With r2SCAN meta-GGA, we obtain for a (10-1) slab of Cu2InAlSe3S (P1, triclinic) a surface energy per unit area of 0.46 J/m².
Calculations on a (001) slab of Pt6ZnAl (P4/mmm, tetragonal) with r2SCAN meta-GGA yield a surface energy per unit area of 1.88 J/m².
With r2SCAN meta-GGA, we obtain for a (10-14) slab of RbLaO2 (R-3m, rhombohedral) a surface energy per unit area of 0.47 J/m².
With r2SCAN meta-GGA, we obtain for a (110) slab of Zr4BN (Cmmm, orthorhombic) a surface energy per unit area of 1.85 J/m².
With r2SCAN+rVV10, we obtain for a (0001) slab of TlSbO3 (P6322, hexagonal) a surface energy per unit area of 0.14 J/m².
Calculations on a (331) slab of PbMg7S8 (F-43m, cubic) with r2SCAN meta-GGA (remark: may be polar) yield a surface energy per unit area of 0.57 J/m².
Calculations on a (113) slab of Pd2Cu8AgAu13 (Cmm2, orthorhombic) with r2SCAN meta-GGA yield a surface energy per unit area of 1.14 J/m².
With r2SCAN meta-GGA, we obtain for a (101) slab of Ag11Be2Al11Te24 (C2, monoclinic) a surface energy per unit area of 0.45 J/m².
With r2SCAN meta-GGA, we obtain for a (001) slab of Ti4Ta3GaAlC6 (P2/m, monoclinic) a surface energy per unit area of 1.12 J/m².
With r2SCAN meta-GGA, we obtain for a (110) slab of Zr5Pt2In4 (Pnma, orthorhombic) a surface energy per unit area of 1.68 J/m².
Calculations on the (111) surface of MnPtB (Cmcm) with r2SCAN meta-GGA yield a surface energy per unit area of 1.64 J/m².
With r2SCAN+rVV10, we obtain for the (100) surface of LiBaAl3N4 (P-1) (remark: may be polar) a surface energy per unit area of 1.56 J/m².
Calculations on a (100) slab of Mg3Hf2Ta2N8 (C2/m, monoclinic) with r2SCAN meta-GGA yield a surface energy per unit area of 1.23 J/m².
With r2SCAN meta-GGA, we obtain for the (111) surface of LaSn (Cmcm) a surface energy per unit area of 0.74 J/m².
Calculations on a (0001) slab of Zr3B4Bi2 (P-3m1, trigonal) with r2SCAN+rVV10 yield a surface energy per unit area of 0.21 J/m².
With r2SCAN meta-GGA, we obtain for a (010) slab of Na2BiSbO6 (Pnn2, orthorhombic) a surface energy per unit area of 1.01 J/m².
Calculations on a (20-1) slab of Th2CoGe2 (C2/m, monoclinic) with r2SCAN meta-GGA yield a surface energy per unit area of 1.05 J/m².
Calculations on the (110) surface of BaLaSbO (P4/nmm) with r2SCAN+rVV10 yield a surface energy per unit area of 0.68 J/m².
With r2SCAN meta-GGA, we obtain for a (-121) slab of CsGa4O(OH)3F8 (P1, triclinic) (remark: may be polar) a surface energy per unit area of 0.78 J/m².
Calculations on a (0001) slab of Sc3HfN (P-3m1, trigonal) with r2SCAN meta-GGA yield a surface energy per unit area of 1.22 J/m².
Calculations on the (111) surface of Ba2MgMoO6 (Fm-3m) with r2SCAN+U yield a surface energy per unit area of 1.21 J/m².
Calculations on a (001) slab of TaAgAl (Cmme, orthorhombic) with r2SCAN meta-GGA yield a surface energy per unit area of 0.89 J/m².
Calculations on a (20-1) slab of CuV2O6 (P21/c, monoclinic) with r2SCAN meta-GGA yield a surface energy per unit area of 0.60 J/m².
Calculations on a (201) slab of Zr7AgGa2 (P4/mmm, tetragonal) with DFT (PBEsol) yield a surface energy per unit area of 1.84 J/m².